Within BEEF-vdW, the tetragonal Cs2IrClBr5 (100) surface (I4mm, no. 107) (14.7 Å film) is found to have a magnetic moment of 0.1 μ_B/atom.
S_O (5-fold site) in orthorhombic lanthanum orthoferrite (LaFeO3) (Imma, no. 74) (16.7% S) was studied in r2SCAN meta-GGA, where its net spin magnetization integrated over the cell equals 9.991 μB and its maximum atom-resolved spin moment equals 3.974 μB.
monoclinic Al5PSbAs3 (Cm, no. 8) was studied in GGA-PBEsol, where its hole effective mass (harmonic mean over directions) equals 0.330 mₑ, its G_H equals 37.91 GPa, its E_Hill equals 96.36 GPa, its highest zone-center phonon frequency of the computed cell equals 412.4 cm-1, its excess enthalpy over a mechanical mixture of Imm2 Al5PAs4 and Imm2 Al5PSb4 equals 12.69 meV/atom and its Poisson's ratio (Voigt–Reuss–Hill average) equals 0.271.
In_Ni in monoclinic nickel(II) tungstate (NiWO4) (P2/c, no. 13) (1 in 4) was studied in AM05 (remark: not the ground state; doubtful: it includes the strain energy of another functional's geometry), where its ΔE_sub equals -1.5 eV.
tetragonal Ge3Si2C (I-4m2, no. 119) was studied in GGA-PBEsol, where its density of states within about 0.2 eV of the Fermi energy equals 0.058 states/eV per atom, its G_H equals 63.75 GPa, its E_Hill equals 157.2 GPa, its elastic stiffness constant C11 equals 181.9 GPa, its elastic stiffness constant C12 equals 45.19 GPa and its elastic stiffness constant C13 equals 64.42 GPa.
Within GGA-PBEsol, monoclinic BaRh2Si2 (P21/c, no. 14) is found to have a ΔH_f of -0.9 eV per atom.
Within WC, V_Pb^0 in monoclinic K2PbHfSe4 (P2/m, no. 10) (32-atom cell) is found to have a calculated largest energy gap near the Fermi level of 0.784 eV and a calculated HOMO-LUMO energy gap ΔE_HL of 0.000 eV.
Within BLYP, Ni_Cr^0 in cubic CrNi3Te4 (P-43m, no. 215) (32-atom cell, from the pure elements) (remark: doubtful: it includes the strain energy of another functional's geometry) is found to have a defect formation energy of 0.3 eV.